Calculated properties

Calculations on PtNiAl₃ (space group P3m1) with SCAN (remark: doubtful: it includes the strain energy of another functional's geometry) yield an enthalpy of formation of -1.0 eV per atom.